{"compound": "pentatitanium trisilicide", "space_group": "P63/mcm", "system": "Fe at an interstitial site (Fe_i)", "method": "r²SCAN", "remark": "not checked against measurements", "E_sol(Fe) vs. bulk Fe [eV]": 1.56}
{"compound": "additional vanadium atom in the amorphous TiB2 matrix", "system": "relaxed from the largest voids, mean over sites", "method": "RPBE on r2SCAN geometries", "remark": "not checked against measurements; a learned potential made the glass; the glass settled further at some sites", "incorporation energy with respect to bulk V [eV]": -1.04}
{"compound": "nickel disilicide", "space_group": "Fm-3m", "system": "Ta on the Ni site (Ta_Ni), rich limits set by the pure elements or spontaneous vacancies, ignoring other compounds", "method": "RPBE on r2SCAN geometries", "remark": "not checked against measurements", "heat of solution of bulk tantalum at the Ni-rich limit [eV]": 2.67, "heat of solution of bulk tantalum at the Si-rich limit [eV]": 1.73}
{"compound": "trimolybdenum silicide", "space_group": "Pm-3n", "system": "Zn at an interstitial site (Zn_i)", "method": "RPBE on r2SCAN geometries", "remark": "not checked against measurements", "E_sol(Zn) vs. bulk Zn [eV]": 5.76}